Computed values

The reaction Si-O + HCl → Si-Cl + H-O of one molecule with one Si-O bond in SiO2 (amorphous, ordinary density, from bond switching) (reacted configuration for one typical 1.61 Å bond, starting first shell of attacked Si: 4 O, of departing O: 2 Si, starting angle at O 146°) was studied in r²SCAN+rVV10 (remark: the glass is a bond-switching model; the attacked bond doesn't fully break), where its Si(attacked)–O(leaving) distance equals 2.09 Å, its distance of the molecule's chlorine atom from the attacked silicon atom equals 2.08 Å, its r(Cl_mol···H_transferred) equals 3.52 Å and its leaving O–transferred H separation equals 0.97 Å.